| Crystal | Symmetry | Method | Formation energy [eV/atom] |
|---|---|---|---|
| Zr2AgSi | P2/m | DFT-r2SCAN | -0.6 |
| CuCdAlTe₃ | Cm | HSE06+D3 | -0.4 |